DFT results

## Nb4Ta4SnO21 in P2/c
r²SCAN results
crystal density: 6.97 g/cm3
ΔE vs. competing phases: 2 meV atom⁻¹
E_coh: 6.91 eV/atom